Computed values

formula & symmetry & system & method & remark & result \\
\hline
Ba3FeRuO8 & R3m & - & r2SCAN & - & average DOS within approximately ±0.4 eV of the Fermi level 0.381 states/eV per atom; spin polarization near the Fermi level 3.53 %; highest spin magnetic moment among all atomic sites 2.922 μ_B \\
HfSnPt₂S₈ & No. 10 & (001)-plane biaxial strain: +2%, cell clamped out of plane & LDA & - & average DOS within approximately ±0.4 eV of the Fermi level 0.232 states/eV per atom \\
Ti8Fe3Ag & P4/mmm & - & PBEsol & - & average DOS within approximately ±0.4 eV of the Fermi level 0.986 states/eV per atom; Hill shear modulus 67.33 GPa; VRH Young's modulus 175.9 GPa; elastic constant C11 284.7 GPa; elastic constant C12 80.94 GPa; elastic constant C13 104.9 GPa \\
Sn₂GePb₅ & No. 44 & - & r2SCAN & - & average DOS within approximately ±0.4 eV of the Fermi level 0.213 states/eV per atom \\
TaSi₂ & No. 62 & - & LDA & - & average DOS within approximately ±0.4 eV of the Fermi level 0.442 states/eV per atom \\
ScNi₂Si₃ & No. 139 & under uniaxial strain of +3% in the [100] direction & WC & - & average DOS within approximately ±0.4 eV of the Fermi level 0.494 states/eV per atom \\
Al₇InAs₈ & No. 164 & in the unit cell of Al₇InP₈ & r2SCAN & - & average DOS within approximately ±0.4 eV of the Fermi level 0.171 states/eV per atom \\
TiV3W8 & P-4m2 & - & LDA & - & average DOS within approximately ±0.4 eV of the Fermi level 1.158 states/eV per atom; spin polarization near the Fermi level 6.69 %; highest spin magnetic moment among all atomic sites 0.341 μ_B \\
Zr₃Pd₃Al₂Ga & No. 38 & Amm2 chemical order, 50% hetero-pairs & SCAN & - & average DOS within approximately ±0.4 eV of the Fermi level 0.435 states/eV per atom \\
La₂CoPtGa₄Al₈ & No. 139 & - & r2SCAN+rVV10 & - & average DOS within approximately ±0.4 eV of the Fermi level 0.257 states/eV per atom \\
ZrNbSe₃Te & No. 6 & (001)-plane biaxial strain: +3%, cell clamped out of plane & HSE06 & - & average DOS within approximately ±0.4 eV of the Fermi level 0.467 states/eV per atom \\
Al₆N₃PAs₂ & No. 156 & - & LDA & - & average DOS within approximately ±0.4 eV of the Fermi level 0.076 states/eV per atom \\
Ni₁₂AlP₃ & No. 123 & (100)-plane biaxial strain: -0.8% & PBEsol & - & average DOS within approximately ±0.4 eV of the Fermi level 0.736 states/eV per atom; energy difference ΔE with respect to the unstrained lattice 1.355 meV per atom; average in-plane stress (tensile positive) -2.613 GPa \\
Ta₄Co₃Ir₃Al₆ & No. 42 & Fmm2 chemical order, 50% hetero-pairs & r2SCAN & - & average DOS within approximately ±0.4 eV of the Fermi level 0.613 states/eV per atom; spin polarization near the Fermi level -12.41 %; highest spin magnetic moment among all atomic sites 1.654 μ_B; energy measured from that of the Fmm2 ordering with an unlike-pair fraction of 75% -4.170 meV per atom \\
GaYB6N8 & Pmm2 & at 1 GPa & rev-vdW-DF2 & - & average DOS within approximately ±0.4 eV of the Fermi level 0.113 states/eV per atom \\
MnB4 & Immm & spins 120° spiral & r2SCAN+rVV10 & - & average DOS within approximately ±0.4 eV of the Fermi level 0.086 states/eV per atom; highest spin magnetic moment among all atomic sites 0.723 μ_B; E − E(FM start) -16.00 meV per Mn atom \\
C₁₀H₆Br₂AgCl₄N₂ & No. 2 & pressurized to 1 GPa & r2SCAN+D3(BJ)-ATM+SOC & doubtful: the average over energy may be far from the value at the Fermi level itself, and can even change the other way & average DOS within approximately ±0.4 eV of the Fermi level 0.113 states/eV per atom \\
TaCo5 & Cmmm & spins alternating (100) planes & PBEsol & - & average DOS within approximately ±0.4 eV of the Fermi level 1.617 states/eV per atom; highest spin magnetic moment among all atomic sites 0.000 μ_B; energy difference ΔE relative to the calculation started from ferromagnetic (FM) order 41.68 meV per Co atom \\
Al₈N₂P₄SbAs & No. 38 & under uniaxial strain of -0.75% in the [001] direction & r2SCAN & - & average DOS within approximately ±0.4 eV of the Fermi level 0.040 states/eV per atom; energy difference ΔE with respect to the unstrained lattice 0.265 meV per atom; tension-positive uniaxial stress -0.605 GPa \\
Ag₂AuCu₅ & No. 65 & - & GAM & - & average DOS within approximately ±0.4 eV of the Fermi level 0.266 states/eV per atom \\
C4N5Se3 & P-1 & at 4.5 GPa & HSE06+D3(BJ) & - & average DOS within approximately ±0.4 eV of the Fermi level 0.121 states/eV per atom \\
Sc2BiSb & P-6m2 & - & HSE06 & - & average DOS within approximately ±0.4 eV of the Fermi level 0.151 states/eV per atom \\
Fe2TeS6 & P42/mnm & at 20 GPa & rSCAN & - & average DOS within approximately ±0.4 eV of the Fermi level 0.412 states/eV per atom; spin polarization near the Fermi level -28.09 %; highest spin magnetic moment among all atomic sites 1.248 μ_B \\
Pt5SSe4Te5 & P3m1 & +1% biaxial strain in the (0001) plane & r2SCAN+D3(BJ) & - & average DOS within approximately ±0.4 eV of the Fermi level 0.336 states/eV per atom; energy difference ΔE with respect to the unstrained lattice 2.444 meV per atom; average in-plane stress (tensile positive) 1.780 GPa \\
NbGeC₂ & No. 156 & (0001)-plane biaxial strain: +2%, cell clamped out of plane & revTPSS & - & average DOS within approximately ±0.4 eV of the Fermi level 0.323 states/eV per atom \\
TaMo₃SSe₇ & No. 6 & - & PBEsol & - & average DOS within approximately ±0.4 eV of the Fermi level 0.315 states/eV per atom \\
NiPdAu₇ & No. 162 & - & LDA & - & average DOS within approximately ±0.4 eV of the Fermi level 0.578 states/eV per atom \\
La2Fe17 & R-3m & +1% biaxial strain in the (0001) plane & HSE06 & - & average DOS within approximately ±0.4 eV of the Fermi level 0.439 states/eV per atom; spin polarization near the Fermi level -42.04 %; highest spin magnetic moment among all atomic sites 3.032 μ_B \\
MnCr6Ga6 & Immm & - & r2SCAN & doubtful & average DOS within approximately ±0.4 eV of the Fermi level 0.578 states/eV per atom; spin polarization near the Fermi level 15.79 % \\
Hf₈NiAu₃ & No. 123 & - & PBEsol & - & average DOS within approximately ±0.4 eV of the Fermi level 0.546 states/eV per atom \\
Sn₅Se₆ & No. 166 & - & vdW-DF2 & - & average DOS within approximately ±0.4 eV of the Fermi level 0.592 states/eV per atom \\
Ti₃Se₅ & No. 15 & under uniaxial strain of +3.6% in the [010] direction & PBEsol & - & average DOS within approximately ±0.4 eV of the Fermi level 0.658 states/eV per atom; energy difference ΔE with respect to the unstrained lattice 7.461 meV per atom; tension-positive uniaxial stress 3.557 GPa \\